Simulation summary

At the r2SCAN with half a core hole level, an O atom (of a hydroxyl; neighbours Zn at 2.00 Å (which has 5 O), Zn at 2.05 Å (4 O), In at 2.21 Å (5 O); H at 1.001 Å; 1.0 Å from the defect) at interstitial H (charge +1; as a hydroxyl; nearest metals Zn at 2.4 Å, Zn at 2.4 Å, In at 2.5 Å, Ga at 2.6 Å and Ga at 2.9 Å) in a-InGaZnO4 model prepared by cooling at 3 K/ps (1 eV line broadening, absolute energy scale set by the measured peak of ZnO) (remark: such values missed their lab check; a learned potential made the glass; includes a lasting rearrangement of the glass) shows a photon energy at which the O K-edge absorption cross section first reaches 0.25 Mb of 534.00 eV, a center of gravity of the O K-edge absorption from 528 to 548 eV of 540.18 eV, a position of the 1st of 2 absorption peaks at the O K edge of 539.6 eV and an energy of the 2nd of 2 maxima in the oxygen K-edge X-ray absorption spectrum of 546.3 eV.
At the r2SCAN with a full core hole level, an O atom (neighbours Ga at 1.82 Å (which has 4 O), Ga at 1.85 Å (5 O), In at 2.22 Å (6 O)) in non-crystalline In–Ga–Zn oxide with [In]:[Ga]:[Zn] = 2:3:1 (defect-free, melt-quenched sample 3, broadened by 1 eV, energy scale aligned to the experimental peak of ZnO) (remark: such values missed their lab check; a learned potential made the glass) shows a photon energy at which the O K-edge absorption cross section first reaches 0.25 Mb of 532.55 eV, a center of gravity of the O K-edge absorption from 528 to 548 eV of 538.68 eV, a position of the 1st of 2 absorption peaks at the O K edge of 535.1 eV and an energy of the 2nd of 2 maxima in the oxygen K-edge X-ray absorption spectrum of 537.1 eV.
According to LAK with a full core hole on r2SCAN geometries, the mean spectrum of 8 random O atoms in amorphous In-Ga-Zn oxide (In:Ga:Zn = 2:1:1) (defect-free, quenched sample 5, 1 eV broadening, energy scale calibrated to ZnO's measured peak) (remark: such values missed their lab check; a learned potential made the glass) has a photon energy at which the O K-edge absorption cross section first reaches 0.25 Mb of 531.89 eV, a center of gravity of the O K-edge absorption from 528 to 548 eV of 538.30 eV and an O K-edge XAS peak position (only peak) of 534.0 eV.
According to r2SCAN with half a core hole, an O atom (neighbours In at 2.06 Å (which has 5 O), In at 2.15 Å (6 O), In at 2.28 Å (6 O), In at 2.42 Å (6 O)) in amorphous InGaO_x (In/Ga = 2/1) (defect-free, melt-quenched sample 8, broadened by 1 eV, energy scale aligned to the experimental peak of ZnO) (remark: such values missed their lab check; a learned potential made the glass) has a photon energy at which the O K-edge absorption cross section first reaches 0.25 Mb of 531.42 eV, a center of gravity of the O K-edge absorption from 528 to 548 eV of 538.10 eV, a position of the 1st of 4 absorption peaks at the O K edge of 533.3 eV, an energy of the 2nd of 4 maxima in the oxygen K-edge X-ray absorption spectrum of 535.5 eV, an oxygen K-edge NEXAFS peak position (3rd peak out of 4) of 538.8 eV and an O K-edge XAS peak position (4th of 4 peaks) of 541.0 eV.
According to r2SCAN with half a core hole, an O atom (neighbours Ga at 1.84 Å (which has 4 O), Ga at 1.86 Å (4 O), Zn at 2.13 Å (4 O), In at 2.62 Å (6 O)) in amorphous In-Ga-Zn oxide (In:Ga:Zn = 3:2:1) (defect-free, quenched sample 3, 1 eV broadening, energy scale calibrated to ZnO's measured peak) (remark: such values missed their lab check; a learned potential made the glass) has a photon energy at which the O K-edge absorption cross section first reaches 0.25 Mb of 532.45 eV, a center of gravity of the O K-edge absorption from 528 to 548 eV of 539.11 eV, a position of the 1st of 3 absorption peaks at the O K edge of 536.6 eV, an energy of the 2nd of 3 maxima in the oxygen K-edge X-ray absorption spectrum of 538.3 eV and an oxygen K-edge NEXAFS peak position (3rd peak out of 3) of 545.9 eV.